Simulation summary

Task: estimate the DFT-LDA result for a Va_Mg^{0} center in Zn2MgCdS4 in P3m1 (supercell of 32 atoms) (remark: doubtful: the moment doesn't fit the electron count, so bands are partly filled on this k-mesh).
Answer: net spin moment of the cell 1.378 μB and largest spin moment on one atom 0.165 μB

Q: What does DFT (PBE) give for MoWB8 in P-1?
A: The density of states within about 0.4 eV of the Fermi level is 0.100 states/eV per atom.

Q: What does WC give for a (110) thin film of FeNi (with a thickness of about 10 Å)?
A: The net magnetic moment is 1.7 μB/atom.

Task: estimate the MACE-MPA-0 (machine-learned potential) result for ZrW2TaSe8 in Pmm2 (remark: doubtful: it includes the strain energy of another functional's geometry).
Answer: formation energy -0.8 eV/atom

Task: estimate the DFT (PBE) result for LaNi2SnSi in I4mm.
Answer: volume 19 Å³/atom

Q: What does DFT (PBEsol) give for the (111) surface of vacancy-ordered double perovskite cesium hexaiodotellurate(IV) (20.1 Å thin film)?
A: The electron affinity is 4.4 eV.

Task: estimate the DFT (PBEsol) result for the (110) surface of B3 magnesium monoxide (4.9 Å thin film).
Answer: ionization energy 5.3 eV
Experiment gives MgO (Fm-3m) an ionisation energy of 6.7 eV (MIES).

Q: What does revPBE+D3(BJ) give for the (110) surface of LiAg2Cd in Fm-3m (7.0 Å film) (remark: doubtful)?
A: The density of states within about 0.2 eV of the Fermi level is 0.382 states/eV per atom.

Task: estimate the WC result for Al substituting for Sn (site 1 of 3) in Sn3Si5 in R3m (1 in 12).
Answer: density of states within about 0.4 eV of the Fermi level 0.114 states/eV per atom

Task: estimate the PET-MAD-S 1.6 (machine-learned potential) result for BiLa4Sb in I4mm.
Answer: formation energy -1.0 eV/atom

Q: What does RPBE give for a (110) thin film of niobium(IV) carbide (about 13 Å thick, with titanium in place of the outermost niobium)?
A: The density of states within about 0.2 eV of the Fermi level is 0.389 states/eV per atom.

Q: What does rVV10 give for HfZrBrCl5 in Cm?
A: The density of states within about 0.4 eV of the Fermi level is 0.304 states/eV per atom.

Task: estimate the DFT (r2SCAN) result for Cd2MgTe3 in Cm.
Answer: volume 35 Å³/atom

Task: estimate the DFT (r2SCAN) result for a P_C center (site 2 of 4) in NbSi3C4 in P3m1 (1 in every 16 substituted).
Answer: substitution energy 0.8 eV

Task: estimate the PW91 result for the (11-20) surface of CuPt-ordered InP0.5As0.5 (4.2 Å thin film).
Answer: ionization energy 5.3 eV

Q: What does SevenNet-l3i5 (machine-learned potential) give for CoFeTe2 in Imm2?
A: The lowest optical phonon at the zone centre (negative if imaginary) is -51.12 cm⁻¹.

Q: What does DFT (r2SCAN) give for tetragonal barium lead oxide in I4/mcm?
A: The calculated widest gap near the Fermi level is 0.230 eV and the calculated gap between filled and empty levels is 0.230 eV.

Q: What does DFT-LDA give for Zn substituting for Cu in Cu in Fm-3m (1 in 27) (remark: doubtful)?
A: The density of states within about 0.4 eV of the Fermi level is 0.268 states/eV per atom.

Q: What does DFT (PBEsol) give for a B_C center (site 2 of 2) in zeta-Nb4C3 (1 in every 12 substituted)?
A: The lattice constant a is 3.125 Å, the lattice constant c is 30.53 Å, the mean distance from the doped site to its 6 nearest neighbours is 2.258 Å and the change in volume per atom is 0.520 %.

Q: What does DFT (PBEsol) give for Cs4Sn3PbCl12 in Im-3m?
A: The formation energy is -1.5 eV/atom.

Q: What does DFT (PBEsol) give for the (0001) surface of Zr3CN in R-3 (15.8 Å thin film)?
A: The surface energy is 3.0 J/m2.

Task: estimate the DFT (PBEsol) result for the (110) surface of Li2ClF in P4/mmm (7.2 Å thin film) (remark: doubtful: it includes the strain energy of another functional's geometry).
Answer: surface energy 0.0 J/m2

Q: What does DFT (PBE) give for Hf4Te3SO20 in Pm?
A: The formation energy is -2.0 eV/atom.

Task: estimate the r2SCAN+D3(BJ) result for a Cl_Te center in CdI2-type zirconium(IV) telluride (1 in every 18 substituted).
Answer: substitution energy -1.2 eV

Task: estimate the DFT (PBE) result for a Va_Li^{0} center (next to 6 Li, 3 N and 1 O) in Nb2Li16N8O in R-3 (supercell of 27 atoms).
Answer: mean outward shift of the defect site's first shell of neighbours -0.072 Å and largest shift of a host atom 0.266 Å

Q: What does DFT (PBE) give for an Ag_Pt center (next to 3 Co, 8 Fe and 3 Pt) in PtCoFe2 in Pmm2 (1 in every 6 substituted)?
A: The density of states within about 0.4 eV of the Fermi level is 0.726 states/eV per atom, the spin polarisation near the Fermi level is -51.43 %, the net spin moment of the cell is 45.87 μB and the largest spin moment on one atom is 2.841 μB.

Q: What does DFT (PBEsol) give for a neutral Tl-on-Al antisite in TlAlSSe in R3m (28-atom cell, from the pure elements)?
A: The formation energy is 2.5 eV.

Q: What does r2SCAN0 give for TiGeSi2N4O2 in P1?
A: The calculated band gap is 5.3 eV.

Task: estimate the DFT (r2SCAN) result for the (100) surface of In5P3As2 in I-4m2 (8.4 Å film).
Answer: ionization energy 5.3 eV

Q: What does PBE0 give for Al substituting for Si in 3C-SiC in F-43m (1 in 16) (remark: doubtful)?
A: The net spin moment of the cell is 1 μB.

Task: estimate the DFT (PBE) result for ordered Hf0.5Zr0.5N in P4/mmm.
Answer: density of states within about 0.4 eV of the Fermi level 0.315 states/eV per atom

Q: What does DFT (PBEsol) give for a Va_Sb^{0} center (site 3 of 3) in a sheet of ScSb3Se2Te4 (supercell of 20 atoms) (remark: doubtful)?
A: The work function is 5.1 eV.